DFT results

Compound; Symmetry; System; Functional; Remark; Result
MgPb4Se5; C2/m; -; vdW-DF-C09; doubtful: it includes the strain energy of another functional's geometry; E_form -0.7 eV per atom
Y3Si2; P4/mbm; -; MS-PBEl; -; density of states within about 0.4 eV of the Fermi energy 0.746 states/eV per atom
zirconium vanadate; Pa-3; -; optB88-vdW; doubtful: it includes the strain energy of another functional's geometry; E_form -3.1 eV per atom
Al2InGaTe2Se2; Pm; -; HSE06+D3; -; mixing energy relative to In3GaTe2Se2 and Al3GaTe2Se2 in the R3m structure -7.317 meV/atom
ScVAu4; P4/mmm; (101) surface, 12.8 Å film; PBEsol; -; "density of states within about 0.2 eV of the Fermi energy 0.642 states/eV per atom; spin polarisation near the Fermi level 25.35 %; largest atomic spin magnetic moment 2.032 Bohr magnetons"
(001) Ca2MnN3 surface; P-1; 11.5 Å thin film; PBEsol; -; "average nearest-neighbor distance 1.933 Å; geometric slab thickness excluding atomic radii 10.51 Å; minimum interatomic distance 1.639 Å"
FeCu4S4; I-42m; manganese substituting for iron, substituted fraction x = 1/4; LDA; doubtful: it includes the strain energy of another functional's geometry; substitution energy -0.2 eV
Cr3Ge; Pm-3n; copper substituting for germanium, substituted fraction x = 1/8; PBEsol; -; density of states within about 0.4 eV of the Fermi energy 0.721 states/eV per atom